First-principles data

Formula; Case; Theory; Remark; Result
amorphous InGaZnO4 (cooled at 270 K/ps); O atom (neighbours Zn at 1.99 Å (which has 5 O), In at 2.15 Å (6 O), In at 2.18 Å (5 O), Zn at 2.50 Å (5 O)), defect-free, quenched sample 2, 1 eV broadening, energy scale calibrated to ZnO's measured peak; LAK with a full core hole on r2SCAN geometries; "not checked against measurements; a learned potential made the glass"; "O K-edge absorption intensity at the top of peak 1 of 4 (as a cross section) 0.97 Mb; O K-edge absorption cross section at the 2nd of 4 peaks 0.74 Mb; O K-edge XANES intensity at the top of peak 3 of 4 (as a cross section) 0.50 Mb; oxygen K-edge X-ray absorption cross section at peak 4 of 4 0.36 Mb"
amorphous Ga-Zn-O with Ga:Zn = 5:1; mean spectrum of 8 random O atoms, sample 3, generated by quenching, no defect introduced, smeared by 1 eV, energy axis anchored to the peak position measured for ZnO; LAK with a full core hole on r2SCAN geometries; "not checked against measurements; a learned potential made the glass"; maximum cross section σ_max of the sole O K-edge absorption peak 1.06 Mb
amorphous In-Ga-Zn oxide (In:Ga:Zn = 2:1:3); "O atom (neighbours Zn at 1.91 Å (which has 4 O), Ga at 1.91 Å (4 O), Zn at 1.96 Å (4 O), In at 2.26 Å (6 O); 2.78 Å from the defect) at an O vacancy (charge 0; the missing O was bonded to 2 In and 1 Zn; nearest metals In at 2.0 Å, Zn at 2.3 Å, In at 2.6 Å, Zn at 2.6 Å and In at 3.0 Å), 1 eV broadening, energy scale calibrated to ZnO's measured peak"; LAK with a full core hole on r2SCAN geometries; "not checked against measurements; a learned potential made the glass; it may ionize in a larger cell"; "O K-edge absorption intensity at the top of peak 1 of 3 (as a cross section) 1.00 Mb; O K-edge absorption cross section at the 2nd of 3 peaks 1.02 Mb; O K-edge XANES intensity at the top of peak 3 of 3 (as a cross section) 0.41 Mb"
amorphous In-Zn-O with In:Zn = 1:5; "O atom (neighbours Zn at 1.93 Å (which has 4 O), Zn at 2.00 Å (4 O), In at 2.10 Å (5 O), Zn at 2.16 Å (5 O); 2.53 Å from the defect) at an O vacancy (charge +2; the missing O was bonded to 3 In and 2 Zn; nearest metals In at 2.5 Å, In at 2.5 Å, Zn at 2.5 Å, In at 2.6 Å and Zn at 2.7 Å), broadened by 1 eV, energy scale aligned to the experimental peak of ZnO"; r2SCAN with a full core hole; "not checked against measurements; a learned potential made the glass"; "O K-edge absorption intensity at the top of peak 1 of 2 (as a cross section) 1.00 Mb; O K-edge absorption cross section at the 2nd of 2 peaks 1.01 Mb"
amorphous In-Ga-O with In:Ga = 2:1; O atom (neighbours In at 2.16 Å (which has 5 O), In at 2.21 Å (6 O), In at 2.22 Å (6 O), In at 2.31 Å (5 O)), sample 3, generated by quenching, no defect introduced, smeared by 1 eV, energy axis anchored to the peak position measured for ZnO; LAK with a full core hole on r2SCAN geometries; "not checked against measurements; a learned potential made the glass"; "O K-edge absorption intensity at the top of peak 1 of 3 (as a cross section) 1.44 Mb; O K-edge absorption cross section at the 2nd of 3 peaks 0.67 Mb; O K-edge XANES intensity at the top of peak 3 of 3 (as a cross section) 0.33 Mb"
amorphous In-Ga-Zn oxide (In:Ga:Zn = 2:1:1); "O atom (neighbours In at 2.01 Å (which has 5 O), In at 2.12 Å (4 O), In at 2.15 Å (6 O); 3.02 Å from the defect) at an O vacancy (charge 0; the missing O was bonded to 3 In and 1 Ga; nearest metals In at 1.8 Å, Ga at 1.9 Å, In at 2.6 Å, In at 3.4 Å and In at 3.6 Å), 1 eV broadening, energy scale calibrated to ZnO's measured peak"; r2SCAN with half a core hole; "not checked against measurements; a learned potential made the glass"; "O K-edge absorption intensity at the top of peak 1 of 2 (as a cross section) 0.90 Mb; O K-edge absorption cross section at the 2nd of 2 peaks 0.93 Mb"
amorphous oxide with a metal composition of In:Ga:Zn = 3:2:1; "O atom (neighbours Ga at 1.83 Å (which has 4 O), Zn at 1.86 Å (4 O), In at 2.17 Å (6 O); 2.95 Å from the defect) at an O vacancy (charge 0; the missing O was bonded to 2 In and 1 Zn; nearest metals In at 1.6 Å, In at 2.3 Å, Ga at 2.8 Å, Zn at 2.9 Å and Ga at 3.4 Å), broadened by 1 eV, energy scale aligned to the experimental peak of ZnO"; r2SCAN with half a core hole; "not checked against measurements; a learned potential made the glass"; "O K-edge absorption intensity at the top of peak 1 of 3 (as a cross section) 0.98 Mb; O K-edge absorption cross section at the 2nd of 3 peaks 1.20 Mb; O K-edge XANES intensity at the top of peak 3 of 3 (as a cross section) 0.44 Mb"